## amorphous 4:2:3 indium-gallium-zinc oxide, O atom (bonded to 2 In and 1 Ga; 3.07 Å from the defect) at an O vacancy (charge +2; the missing O was bonded to 3 In and 1 Ga; nearest metals In at 2.0 Å, In at 2.4 Å, In at 2.7 Å, Ga at 2.9 Å and In at 3.2 Å)
LAK on r²SCAN geometries results
remark: such values missed their lab check; a learned potential made the glass
nuclear quadrupole coupling constant C_Q of ¹⁷O: 4.05 MHz

## amorphous InGaZnO4 of low density (4.75 g/cm³), O atom (bonded to 1 In, 1 Ga and 1 Zn; 3.94 Å from the defect) at interstitial H (charge +1; as a hydroxyl; nearest metals Zn at 2.5 Å, In at 2.6 Å, Ga at 2.6 Å, Zn at 2.6 Å and Zn at 2.8 Å)
LAK on r²SCAN geometries results
remark: such values missed their lab check; a learned potential made the glass; includes a lasting rearrangement of the glass
nuclear quadrupole coupling constant C_Q of ¹⁷O: 4.00 MHz

## amorphous 5:1:3 indium-gallium-zinc oxide, O atom (bonded to 1 Ga and 2 Zn; 1.81 Å from the defect) at interstitial H (charge -1; as a hydroxyl; nearest metals Zn at 2.4 Å, Zn at 2.4 Å, In at 2.7 Å, In at 2.7 Å and Ga at 2.7 Å)
HSE06 on r²SCAN geometries results
remark: such values missed their lab check; a learned potential made the glass; it may ionize in a larger cell; metals trap two of the electrons, and in HSE06 such forms are almost never as stable as charge +1
nuclear quadrupole coupling constant C_Q of ¹⁷O: 4.94 MHz

## amorphous In-Ga-Zn oxide (In:Ga:Zn = 4:1:1), O atom (bonded to 2 In, 1 Ga and 1 Zn; 3.49 Å from the defect) at an O vacancy (charge +2; the missing O was bonded to 3 In and 1 Zn; nearest metals In at 2.3 Å, In at 2.4 Å, In at 2.4 Å, Zn at 2.7 Å and Ga at 3.6 Å)
LAK on r²SCAN geometries results
remark: such values missed their lab check; a learned potential made the glass; includes a lasting rearrangement of the glass
nuclear quadrupole coupling constant C_Q of ¹⁷O: 1.17 MHz

## amorphous 5:1:6 indium-gallium-zinc oxide, O atom (bonded to 2 In and 2 Zn; 3.76 Å from the defect) at interstitial H (charge +1; as a hydroxyl; nearest metals Zn at 2.6 Å, In at 2.7 Å, In at 2.7 Å, In at 2.9 Å and Zn at 2.9 Å)
r2SCAN results
remark: such values missed their lab check; a learned potential made the glass
nuclear quadrupole coupling constant C_Q of ¹⁷O: 2.63 MHz
EFG tensor asymmetry: 0.81

## amorphous In-Ga-Zn oxide (In:Ga:Zn = 3:1:2), O atom (bonded to 3 In and 1 Zn; 2.66 Å from the defect) at an O vacancy (charge +2; the missing O was bonded to 2 In and 2 Zn; nearest metals Zn at 2.1 Å, In at 2.4 Å, In at 2.5 Å, Zn at 2.5 Å and In at 3.2 Å)
r2SCAN results
remark: such values missed their lab check; a learned potential made the glass
nuclear quadrupole coupling constant C_Q of ¹⁷O: -3.23 MHz
EFG tensor asymmetry: 0.24

## amorphous 1:3:2 indium-gallium-zinc oxide, O atom (bonded to 1 In, 1 Ga and 1 Zn; 3.86 Å from the defect) at interstitial H (charge +1; as a hydroxyl; nearest metals Zn at 2.4 Å, In at 2.4 Å, Zn at 2.5 Å, Zn at 2.7 Å and Zn at 2.7 Å)
r2SCAN results
remark: such values missed their lab check; a learned potential made the glass
nuclear quadrupole coupling constant C_Q of ¹⁷O: 5.40 MHz
EFG tensor asymmetry: 0.54

## amorphous In-Zn mixed oxide with a molar In-to-Zn ratio of 5:1, O atom (bonded to 4 In; 2.79 Å from the defect) at interstitial H (charge +1; as a hydroxyl; nearest metals In at 2.6 Å, In at 2.7 Å, In at 2.7 Å, In at 2.8 Å and In at 3.0 Å)
HSE06 on r²SCAN geometries results
remark: such values missed their lab check; a learned potential made the glass
nuclear quadrupole coupling constant C_Q of ¹⁷O: -1.39 MHz

## amorphous In-Ga mixed oxide with a molar In-to-Ga ratio of 3:1, O atom (bonded to 2 In and 1 Ga; 2.55 Å from the defect) at interstitial H (charge -1; as a hydroxyl; nearest metals In at 2.6 Å, Ga at 2.8 Å, Ga at 2.8 Å, In at 2.9 Å and Ga at 3.0 Å)
HSE06 on r²SCAN geometries results
remark: such values missed their lab check; a learned potential made the glass; it may ionize in a larger cell; metals trap two of the electrons, and in HSE06 such forms are almost never as stable as charge +1
nuclear quadrupole coupling constant C_Q of ¹⁷O: -1.44 MHz

## amorphous In-Ga oxide (In:Ga = 1:1), O atom (bonded to 3 Ga at 1.81 to 2.04 Å), defect-free, quenched sample 3
r²SCAN with semicore states results
remark: such values missed their lab check; a learned potential made the glass
nuclear quadrupole coupling constant C_Q of ¹⁷O: 5.71 MHz

## amorphous In-Zn mixed oxide with a molar In-to-Zn ratio of 1:3, O atom (bonded to 1 In and 3 Zn; 2.75 Å from the defect) at an O vacancy holding two H (charge 0; as two H on metals; the missing O was bonded to 1 In and 3 Zn; nearest metals Zn at 1.9 Å, Zn at 2.1 Å, Zn at 2.2 Å, In at 2.3 Å and Zn at 3.0 Å)
r2SCAN results
remark: such values missed their lab check; a learned potential made the glass
nuclear quadrupole coupling constant C_Q of ¹⁷O: 2.87 MHz
EFG tensor asymmetry: 0.28

## amorphous In-Ga-Zn oxide (In:Ga:Zn = 3:1:1), O atom (bonded to 2 In and 1 Ga; 2.95 Å from the defect) at an O vacancy (charge 0; the missing O was bonded to 3 In and 1 Ga; nearest metals In at 2.1 Å, In at 2.1 Å, Ga at 2.2 Å, In at 2.4 Å and In at 2.6 Å)
HSE06 on r²SCAN geometries results
remark: such values missed their lab check; a learned potential made the glass; it may ionize in a larger cell
nuclear quadrupole coupling constant C_Q of ¹⁷O: 4.09 MHz